transition state in the aqueous oxidation of the Si-Ge bond of SiH3-GeH3 (a cluster model of SiGe) by ClO⁻, 3 further explicit waters, etchant at 1 mol/L, one-step oxidation; at this point: Si-O forms, Ge-O forms, Si-Ge breaks and O-Cl breaks
functional: B3LYP-D4/C-PCM
Si(central)–Ge(leaving) bond length: 2.484 Å
imaginary frequency magnitude: 347 cm^-1
incipient Si–O bond length: 1.833 Å
angle between the incoming and leaving groups at the reaction center: 77 degrees

transition state for acid hydrolysis of the Si-Ge bond of SiH(GeH3)2-GeH3 (a SiGe cluster model) by H3O⁺ in water, 3 further explicit waters, etchant at 1 mol/L, direct path with no adduct; at this point: Si-O forms, Si-Ge breaks and 2 H transfers
functional: B3LYP-D4/C-PCM
Si(central)–Ge(leaving) bond length: 3.253 Å
imaginary frequency magnitude: 516 cm^-1
incipient Si–O bond length: 1.784 Å
angle between the incoming and leaving groups at the reaction center: 172 degrees

TS2 of the aqueous Si(GeH3)(OH)2-GeH3 + F⁻ reaction (Si–Ge cleavage, cluster model of SiGe), 1 further explicit water, etchant at 1 mol/L, associative path; at this point: Si-Ge breaks
functional: B3LYP-D4/C-PCM
Si(central)–Ge(leaving) bond length: 3.061 Å
imaginary frequency magnitude: 83 cm^-1

the intermediate in the aqueous oxidation of the Si-Ge bond of Si(OH)2F-GeH3 (a cluster model of SiGe) by H2O2, 3 further explicit waters, etchant at 1 mol/L, multistep oxidation; at this point: adduct
functional: B3LYP-D4/C-PCM
Si(central)–Ge(leaving) bond length: 2.406 Å

the first transition state in the aqueous cleavage of the Si-Ge bond of SiH3-GeH3 (a cluster model of SiGe) by water (helped by NH3), 3 further explicit waters, etchant at 1 mol/L, direct path with no adduct; at this point: Si-O forms, Si-Ge breaks and H transfer
functional: B3LYP-D4/C-PCM
Si(central)–Ge(leaving) bond length: 2.551 Å
imaginary frequency magnitude: 796 cm^-1
incipient Si–O bond length: 1.929 Å
angle between the incoming and leaving groups at the reaction center: 177 degrees